1. RbPb2F5 (I4/mcm), (101) surface: r²SCAN+rVV10 surface formation energy 0.2 J/m²